First-principles data

Formula	Space group	Functional	Result
Ca2PbOsO6	R3	DFT (r2SCAN)	saturation magnetization 0.16 T; spin polarization P at the Fermi energy 100 %
C16H7CuN9	P-1	r2SCAN+rVV10	saturation magnetization 0.031 T
VPO4·H2O	C2/c	r2SCAN+U	saturation magnetization 0.27 T
Mg2Mn3CrS8	C2/m	DFT (r2SCAN)	saturation magnetization 0.039 T; spin polarization P at the Fermi energy 56 %